Bi1 Nb1 O4 [Cmcm], with the lattice vectors of BiVO4 / r2SCAN / median energy of optical excitations 7.430 eV
2H-YCuO2 [P6_3/mmc], (0001)-plane biaxial strain: -3% / PBEsol / median energy of optical excitations 6.207 eV / strain energy per atom 17.97 meV atom⁻¹ / half-trace of the in-plane stress tensor (compression negative) -6.392 GPa
O6 Sn1 V2 [C2/c], with the lattice vectors of SnNb2O6 / r2SCAN / median energy of optical excitations 3.871 eV
O8 Ta2 W1 [P1], with the lattice vectors of V2WO8 / r2SCAN / median energy of optical excitations 6.968 eV
Ca1 S3 Sn2 [P-3m1], at p = 4.5 GPa / BEEF-vdW / median energy of optical excitations 3.454 eV
Mg1 S7 Se1 Zn7 [P3m1] / PBEsol / median energy of optical excitations 6.086 eV
Ag2 Rb2 Se4 Zr1 [C222], at p = 4 GPa / TASK / median energy of optical excitations 6.489 eV
Ag1 Cr1 Li1 O4 [I-4], uniaxial strain ∥ [001]: +2.4% / PBEsol / median energy of optical excitations 4.182 eV / strain energy per atom 0.592 meV atom⁻¹ / longitudinal stress in uniaxial tension (+) or compression (−) 0.591 GPa
Ga2AlN2P [Imm2], +1% biaxial strain in the (010) plane / mBJ / median energy of optical excitations 6.882 eV
Cd1 Mg1 Se2 [Amm2], (100)-plane biaxial strain: -0.5% / PBEsol / median energy of optical excitations 5.269 eV / strain energy per atom 0.236 meV atom⁻¹ / half-trace of the in-plane stress tensor (compression negative) -0.170 GPa
Cl1 O1 Sb1 [P4/nmm], with the lattice vectors of SbOBr / rev-vdW-DF2 / median energy of optical excitations 5.182 eV
Ca1 O8 P2 Ti1 [C2/m], +3.6% equibiaxial strain in (100), other strain components zero / PBEsol / median energy of optical excitations 7.653 eV / half-trace of the in-plane stress tensor (compression negative) 6.937 GPa
Cd1 Nb2 O6 [C2/m], (001)-plane biaxial strain: -3.6% / r2SCAN / median energy of optical excitations 7.974 eV / strain energy per atom 26.00 meV atom⁻¹ / half-trace of the in-plane stress tensor (compression negative) -8.305 GPa
Cu1 Ga1 Mg2 Se4 [I-4] / r2SCAN / median energy of optical excitations 5.967 eV
Cu2 Se3 Si1 [Cc] / PBEsol (remark: doubtful: it relaxed to a cell whose proportions differ from the given one's by over 8%) / median energy of optical excitations 2.975 eV / total-energy difference E − E(ordered Imm2) -5.117 meV atom⁻¹
MgSiO3 post-perovskite, (001)-plane biaxial strain: -2% / SCAN+rVV10 / median energy of optical excitations 14.83 eV